Task: estimate the PBE result for Pb6S3SeTe2 (space group P2/m).
Answer: lattice parameter a 7.642 Å, lattice parameter b 4.411 Å, lattice parameter c 10.81 Å, ρ 7.628 g/cm3, mean NN distance 3.074 Å and β (conventional cell) 90.02 degrees

Q: What does r2SCAN give for the point defect As_{Sn} in ThPdSn (space group F-43m) (12.5% As)?
A: The lattice parameter a is 6.755 Å, the doped-site bond distance d_avg, averaged over the 4 nearest neighbours is 2.993 Å and the volume change per atom is -1.086 %.

Q: What does PET-OMat-S (machine-learned potential) give for Fe3CoB4 (space group Pm)?
A: The polycrystalline shear modulus in the Voigt-Reuss-Hill approximation is 144.1 GPa, the polycrystalline Young's modulus (Hill) is 365.6 GPa and the ν_VRH is 0.268.

Task: estimate the PBEsol result for the point defect Pb_{Cd} in TiCd (space group P4/nmm) (25% Pb).
Answer: lattice parameter a 2.933 Å, lattice parameter c 8.932 Å, doped-site bond distance d_avg, averaged over the 12 nearest neighbours 3.099 Å and volume change per atom 5.667 %

Q: What does rSCAN give for the hcp silver(0001) surface (space group P6_3/mmc) (14.5 Å film)?
A: The electronic density of states near the Fermi level (within about 0.2 eV) is 0.290 states/eV per atom.

Task: estimate the r²SCAN+SOC result for ordered TiGe0.5Si1.5 (space group P2).
Answer: electronic density of states near the Fermi level (within about 0.4 eV) 0.340 states/eV per atom

Q: What does PET-OMAD-S (machine-learned potential) give for orthorhombic ZnSiN2 (space group Pna21)?
A: The E_f is -0.93 eV/atom.

Q: What does PBEsol give for Sc3HfZr2FeTe2 (space group Pm) (remark: doubtful: it includes the strain energy of another functional's geometry)?
A: The E_f is -0.63 eV/atom.